Calculated properties

Formula	Symmetry	Method	Result
Ti4SnN2O	P-6m2	r2SCAN+rVV10	density of states within about 0.2 eV of the Fermi level 0.527 states/eV per atom
tetragonal BaRu2GeAs	I4mm	HSE06	lowest optical phonon at the zone centre (negative if imaginary) 94.36 cm⁻¹